Calculated properties

LDA on r2SCAN+rVV10 geometries gives a short-circuited Mo(110)/Hf0.5Zr0.5O2(001)/Mo(110) capacitor with a polar Pca2_1 film (8 cation planes thick, ordered alloy, bcc Mo strained to fit the film, abrupt single-domain model, polarization counted from cubic fluorite, with Y in place of all the outermost cations and 1/2 O removed for each outermost cation at its top interface, polarized toward the top interface) (remark: not checked against measurements) an out-of-plane electric field in the film (negative if it opposes the polarization) of -3.2 MV/cm.
TASK on r2SCAN+rVV10 geometries predicts that a shorted MIM capacitor with a wurtzite AlN(0001) dielectric and Mo(111) electrodes (8 cation planes thick, bcc Mo strained to fit the film, abrupt single-domain model) (remark: not checked against measurements; an electrode reconstructed) has an out-of-plane electric field in the film (negative if it opposes the polarization) of -0.1 MV/cm.
RPBE on r2SCAN+rVV10 geometries predicts that a (001)-oriented SrRuO3/P4mm-BaTiO3/SrRuO3 heterostructure with RuO2-terminated electrodes under short-circuit boundary conditions (21 cation planes thick, ending in BaO, cubic perovskite SrRuO3 strained to fit the film, abrupt single-domain model) (remark: not checked against measurements; sensitive to spin; a band edge is near the Fermi level in r2SCAN+rVV10, so carriers may spill into the film) has an out-of-plane electric field in the film (negative if it opposes the polarization) of -2.0 MV/cm.
PBEsol on r2SCAN+rVV10 geometries predicts that a short-circuited W(110)/Hf0.5Zr0.5O2(001)/W(110) capacitor with a polar Pca2_1 film (8 cation planes thick, ordered alloy, bcc W strained to fit the film, abrupt single-domain model, polarization counted from cubic fluorite, with Al in place of all the outermost cations and 1/2 O removed for each outermost cation at its top interface, polarized away from the top interface) (remark: not checked against measurements) has an out-of-plane electric field in the film (negative if it opposes the polarization) of -2.4 MV/cm.
PBEsol on r2SCAN+rVV10 geometries predicts that a shorted capacitor of wurtzite Al0.75Sc0.25N (0001) between Hf(0001) electrodes (8 cation planes thick, ordered alloy with zigzag chains of the rarer cation, hcp Hf strained to fit the film, single domain) (remark: not checked against measurements; an interface reacted) has an out-of-plane electric field in the film (negative if it opposes the polarization) of 4.1 MV/cm.
RPBE on r2SCAN+rVV10 geometries predicts that an MFM capacitor at 0 V (ferroelectric: tetragonal P4mm BaTiO3 (001), both electrodes: Pt (001)) (16 cation planes thick, ending in TiO2 below and BaO above, fcc Pt strained to fit the film, abrupt single-domain model, polarized toward the top interface, reached by spontaneous reversal from the opposite polarity) (remark: not checked against measurements) has an out-of-plane electric field in the film (negative if it opposes the polarization) of 1.9 MV/cm.
TASK on r2SCAN+rVV10 geometries gives a shorted thin-film capacitor of wurtzite-structured Al0.67Sc0.33N(0001) with Ti-terminated TiN(111) as top and bottom electrodes (8 cation planes thick, ordered alloy with zigzag chains of the rarer cation, rock-salt TiN strained to fit the film, abrupt single-domain model, with 2/3 N added for each outermost cation at its top interface, polarized toward the top interface) (remark: not checked against measurements; the electrode is strained by up to 5.6%) an out-of-plane electric field in the film (negative if it opposes the polarization) of 7.3 MV/cm.
RPBE on r2SCAN+rVV10 geometries gives an MFM capacitor at 0 V (ferroelectric: tetragonal P4mm PbTiO3 (001), both electrodes: Pt (001)) (17 cation planes thick, ending in PbO, fcc Pt strained to fit the film, single domain, with Ba in place of all the outermost cations at its top interface, polarized toward the top interface) (remark: not checked against measurements; carriers spilled into the film in r2SCAN+rVV10, so barriers and fields reflect a pinned band edge, not the interface) an out-of-plane electric field in the film (negative if it opposes the polarization) of -3.5 MV/cm.